crystal	symmetry	case	functional	remark	result
TaMoAs2I2	Cm	sheet, 1 layer	MACE-MPA-0 (machine-learned potential)	doubtful: it includes the strain energy of another functional's geometry	formation energy per atom -0.06 eV/atom
trigonal PtCs2C2(11-20)	P-3m1	8.6 Å thick film	LAK	-	conduction band minimum below the vacuum level 1.50 eV
trigonal GeSi4C	P3m1	-	GFN1-xTB (tight binding)	-	density of states within about 0.4 eV of the Fermi energy 0.094 states/eV per atom
tetragonal Sc2YN3	I4/mmm	-	PET-OMAD-S+D3(BJ) (machine-learned potential)	-	wavenumber of the lowest-lying optical phonon at the Brillouin zone centre (negative if imaginary) 182.9 cm-1
Cs2ZnCdCl3Br3	P3m1	-	PBE0	doubtful: it includes the strain energy of another functional's geometry	enthalpy of mixing ΔH_mix from the P-6m2 end members Cs2Cd2Cl3Br3 and Cs2Zn2Cl3Br3 3.290 meV per atom
hexagonal Sn2CuAu	P-6m2	Au_Sn^{0} (next to 3 Au and 3 Cu), 32 atoms per supercell	GGA-PBEsol	-	average nearest-neighbor outward relaxation at the defect site -0.017 Å; largest atomic shift in the host crystal 0.068 Å
monoclinic SnSi3Ge4	Cm	v_Sn^{0}, pure-element reservoirs, 32-atom supercell	WC	doubtful: it includes the strain energy of another functional's geometry	defect formation enthalpy ΔH_f 2.07 eV
monoclinic Si2GeN4	P21/m	C_N (site 4 of 4), sublattice concentration 1/16	HSE06@PBE	-	calculated largest gap near E_F 2.432 eV; calculated highest occupied to lowest unoccupied eigenvalue gap 1.943 eV; net spin magnetisation per cell 1 Bohr magnetons; largest local spin magnetic moment μ_spin 0.225 Bohr magnetons